| Compound | System | Method | Remark | Result |
|---|---|---|---|---|
| gaseous PtHMe(cod) | name: (1,5-cyclooctadiene)hydrido(methyl)platinum | PBE0-D3(BJ)//ωB97X-D3(BJ) | not checked against measurements; the ion is at best metastable; a dipole-bound anion wouldn't show in this basis | electron affinity (adiabatic) -0.06 eV |
| gaseous Fe(cod) | name: (1,5-cyclooctadiene)iron | r2SCAN-D4//ωB97X-D3(BJ) | not checked against measurements; a ground state's spin is unsure; more diffuse functions might bind the anion more | electron affinity (adiabatic) 0.23 eV; vertical detachment energy (VDE) of the anion 0.33 eV |
| gaseous ReI5 | name: rhenium pentaiodide | CCSD(T)//ωB97X-D3(BJ) | not checked against measurements | electron affinity (adiabatic) 3.82 eV |
| gaseous 4-MeOC6H4NH2 | name: 4-methoxyaniline | CCSD(T)//ωB97X-D3(BJ) | not checked against measurements; the ion is at best metastable | adiabatic electron affinity EA_ad (anion fragments into a weakly bound complex) -0.49 eV; vertical detachment energy (VDE) of the anion as a loosely bound fragment complex 2.45 eV |
| gaseous In(NMe3) | name: (trimethylamine)indium | ωB97M-V//ωB97X-D3(BJ) | not checked against measurements | adiabatic electron affinity EA_ad (anion fragments into a weakly bound complex) 0.02 eV; vertical detachment energy (VDE) of the anion as a loosely bound fragment complex 0.33 eV |
| gaseous Hf(OMe)3(thf) | name: trimethoxo(tetrahydrofuran)hafnium | ωB97M-V//ωB97X-D3(BJ) | not checked against measurements | adiabatic electron affinity EA_ad (anion fragments into a weakly bound complex) 0.09 eV |